Simulation summary

Q: What does HSE06 hybrid DFT give for the (11-20) surface of BaNiGe2 in R-3m (6.1 Å film)?
A: The calculated electronic band gap is 0.0 eV.

Q: What does SCAN give for vanadium incorporated on the Si sublattice in CN4Si2 in Pc (1 in 8)?
A: The total spin moment ms of the cell is 1 μ_B and the maximum atom-resolved spin moment is 0.957 μ_B.

Q: What does r2SCAN meta-GGA give for the HfP2Sc(10-10) surface in R-3m (10.6 Å film)?
A: The D(E) averaged from about 0.2 eV below to about 0.2 eV above EF is 0.464 states/eV per atom.

Task: estimate the DFT-LDA result for LaCo2B2 in I4/mmm.
Answer: D(E) averaged from about 0.2 eV below to about 0.2 eV above EF 0.424 states/eV per atom